We ran r2SCAN+rVV10 on Co$_{2}$B(110) (I4/mcm) on top of LuN(100) (Fm$\bar{3}$m) and found that its shortest interfacial contact distance is 2.00 angstrom and its interface dipole potential is 1.80 eV.
When amorphous HfO$_{2}$ covered by crystalline CuIr, with 4.5 interfacial O atoms per nm² is calculated with r2SCAN meta-GGA (remark: a learned potential made the glass; this method failed its lab check), the effective metal work function is 5.593 eV.
We ran r2SCAN+rVV10 on RbLuS$_{2}$(10$\bar{1}$4) (R$\bar{3}$m) on top of BeS(110) (F$\bar{4}$3m) and found that its work of separation is 0.46 J/m², its shortest interfacial contact distance is 2.13 angstrom and its interface dipole potential is -1.18 eV.
We ran r2SCAN+rVV10 with HSE06 band edges on an YScO$_{3}$(100) (Pnma)/HfGeTe$_{4}$(010) (Cmc2$_{1}$) heterostructure and found that its valence band offset of YScO$_{3}$ with respect to HfGeTe$_{4}$ is -2.74 eV and its conduction band offset of YScO$_{3}$ with respect to HfGeTe$_{4}$ is 2.91 eV.
When GaN with an amorphous Al$_{0.6}$Zr$_{0.4}$O$_{1.46}$N$_{0.16}$ overlayer is calculated with r2SCAN with hybrid band edges (remark: a learned potential made the glass), the ΔE$_{v}$ (barrier for holes from GaN into Al$_{0.6}$Zr$_{0.4}$O$_{1.46}$N$_{0.16}$) is 0.678 eV.
When amorphous HfO$_{2}$ covered by crystalline Mo$_{3}$Cr is calculated with r2SCAN meta-GGA (remark: a learned potential made the glass), the work function of the separated electrode is 4.635 eV and the ideal work of separation with unrelaxed surfaces is 2.458 J/m².
When amorphous ZrO$_{2}$ covered by crystalline Ta$_{3}$ZrC$_{4}$, with 4.5 interfacial O atoms per nm² is calculated with r2SCAN with HSE06 band edges (remark: a learned potential made the glass; doubtful), the p-SBH is 4.118 eV.
We ran r2SCAN+rVV10 on Ta$_{2}$Se$_{3}$(10$\bar{1}$) (P2$_{1}$/m) on top of CdS(10$\bar{1}$0) (P6$_{3}$mc) (remark: this method failed a lab check: work of separation) and found that its work of separation is 0.37 J/m².
We ran r2SCAN meta-GGA on CoSi2 on 4H-SiC(0001) and found that its specific interface energy γ$_{i}$ is 1.98 J/m².
We ran HSE06+SOC on In0.625Ga0.375Sb/InAs0.4375Sb0.5625 on In0.625Ga0.375Sb(001) (remark: a layer has next to no gap) and found that its conduction band offset of InAs$_{0.4375}$Sb$_{0.5625}$ with respect to In$_{0.625}$Ga$_{0.375}$Sb is -0.327 eV, its valence band offset of In$_{0.625}$Ga$_{0.375}$Sb with respect to InAs$_{0.4375}$Sb$_{0.5625}$ is 0.169 eV, its computed band gap E$_{g}$ of In$_{0.625}$Ga$_{0.375}$Sb is 0.127 eV and its computed band gap E$_{g}$ of InAs$_{0.4375}$Sb$_{0.5625}$ is -0.031 eV.
We ran r2SCAN+rVV10 on HfIr$_{3}$(111) (Pm$\bar{3}$m) on top of HfS$_{2}$(0001) (P$\bar{3}$m1) (remark: this method failed a lab check: work of separation) and found that its work of separation is 1.46 J/m².
When NiSi(001) contact to Si(001) with sulfur substituted for silicon at the interface (areal density 1.12 × 10¹⁴ cm⁻²) is calculated with HSE06 hybrid DFT (remark: a nearly equal site gives another shift; an idealized interface; the same calculation in r2SCAN failed its lab check), the n-type Schottky barrier Φ$_{Bn}$ is 0.58 eV and the Schottky barrier height to p-type material, φ$_{Bp}$ is 0.57 eV.
When TiN on Ge(001) is calculated with r2SCAN meta-GGA, the specific interface energy γ$_{i}$ is 1.83 J/m².
When Ta$_{2}$N(10$\bar{1}$0) (P$\bar{3}$1m) on top of Ga$_{7}$Te$_{10}$(01$\bar{1}$2) (R32) is calculated with r2SCAN+rVV10, the shortest interfacial contact distance is 2.16 angstrom and the interface dipole potential is -0.72 eV.
We ran r2SCAN+rVV10 with HSE06 band edges on MgB$_{2}$(0001) (P6/mmm) on ZnGeN$_{2}$(100) (Pna2$_{1}$) (remark: this method failed a lab check: a barrier's change between two metals on one substrate) and found that its n-SBH is 0.67 eV and its p-SBH is 2.59 eV.
We ran r2SCAN+rVV10 on Pnma YAlO3(001) on Im-3m W(110) (remark: an idealized interface; this method failed its lab check) and found that its high-frequency (clamped-ion) inverse interface capacitance is -0.7 m²/F and its interface contribution to EOT (frozen ions) is -0.3 angstrom.
We ran r2SCAN+rVV10 with HSE06 band edges on ZrGe$_{2}$(010) (Cmcm) on InS(010) (Pnnm) (remark: this method failed a lab check: a barrier's change between two metals on one substrate) and found that its n-SBH is 0.95 eV and its p-SBH is 0.94 eV.
When Hf2Si on Si(110), with segregated Mo is calculated with r2SCAN meta-GGA, the specific interface energy γ$_{i}$ is 0.86 J/m².
We ran r2SCAN+rVV10 on AlSb(110) (F$\bar{4}$3m) on top of BiInO$_{3}$(010) (Pna2$_{1}$) and found that its work of separation is 1.68 J/m², its shortest interfacial contact distance is 1.76 angstrom and its interface dipole potential is 0.61 eV.
When amorphous HfSiO$_{4}$ covered by crystalline PdZn is calculated with r2SCAN with HSE06 band edges (remark: a learned potential made the glass; doubtful), the p-SBH is 4.081 eV.
When Cmcm HfGe2(010) on Fm-3m CdF2(110) is calculated with r2SCAN+rVV10 (remark: this method failed a lab check: work of separation), the work of separation is 1.91 J/m².
We ran r2SCAN+rVV10 with dielectric-dependent hybrid r2SCAN band edges on a ZnSnP$_{2}$(110) (I$\bar{4}$2d)/CuGaSe$_{2}$(110) (I$\bar{4}$2d) heterostructure (remark: not checked against measurements) and found that its valence band offset of ZnSnP$_{2}$ with respect to CuGaSe$_{2}$ is -0.09 eV and its conduction band offset of ZnSnP$_{2}$ with respect to CuGaSe$_{2}$ is 0.37 eV.
We ran r2SCAN with HSE06 band edges on Lu on Si(110) and found that its n-SBH is 0.47 eV and its p-SBH is 0.64 eV.
We ran r2SCAN+rVV10 with HSE06 band edges on P-3m1 Hf2N2S(0001) on P63mc GaN(10-10) and found that its valence band offset of Hf$_{2}$N$_{2}$S with respect to GaN is 0.76 eV and its conduction band offset of Hf$_{2}$N$_{2}$S with respect to GaN is -0.69 eV.